When a Ga atom (bonded to 5 O; 2.57 Å from the defect) at interstitial H (charge +1; as a hydroxyl; nearest metals Ga at 2.4 Å, Ga at 2.4 Å, Ga at 2.6 Å, Zn at 2.7 Å and Zn at 3.1 Å) in non-crystalline Ga-Zn oxide of metal composition Ga:Zn = 5:1 is calculated with LAK on r2SCAN geometries (remark: such values missed their lab check; a learned potential made the glass), the ⁷¹Ga quadrupolar coupling constant C_Q is 24.6 MHz.